Simulation summary

monoclinic K4BaNb5O15 (C2/m), (111) surface plane by r2SCAN meta-GGA → E_surf 1.00 J m-2
Ti2PdCu2 (P4/nmm), (111) surface by r2SCAN meta-GGA → E_surf 1.95 J m-2
cubic MgFePt6 (Fm-3m), (111) surface plane by r2SCAN meta-GGA → E_surf 1.76 J m-2
tetragonal Co2B (I4/mcm), (001) surface plane by r2SCAN meta-GGA → E_surf 2.79 J m-2
defect chalcopyrite ZnGa2Te4, (102) surface plane by r2SCAN+rVV10 → E_surf 0.53 J m-2
orthorhombic WMn2B4 (Immm), (015) surface plane by r2SCAN meta-GGA → E_surf 2.13 J m-2
ZrNiSi2 (Cmcm), (110) surface, no spin by r2SCAN meta-GGA → E_surf 1.75 J m-2
triclinic Hf7TiO16 (P1), (100) surface plane by r2SCAN meta-GGA → E_surf 1.39 J m-2
NaNb6Se8 (I-42m), (112) surface by r2SCAN meta-GGA (remark: perhaps lowered by a distortion) → E_surf 0.36 J m-2
orthorhombic BaCaSn (Pnma), (001) surface plane by r2SCAN+rVV10 → E_surf 0.70 J m-2
A15 Mo3Ir, (221) surface plane by r2SCAN meta-GGA → E_surf 3.06 J m-2
LaRhHg (Cmcm), (101) surface by r2SCAN meta-GGA → E_surf 0.80 J m-2
Pd7Au3 (C2/m), (100) surface by r2SCAN meta-GGA → E_surf 1.60 J m-2
monoclinic Cd2Ge2AsP3 (C2), (201) surface plane by r2SCAN meta-GGA → E_surf 0.70 J m-2
Zr3S (Cmcm), (041) surface by r2SCAN meta-GGA → E_surf 1.48 J m-2
orthorhombic MnFeGa2 (Pmmm), (001) surface plane by r2SCAN meta-GGA → E_surf 1.47 J m-2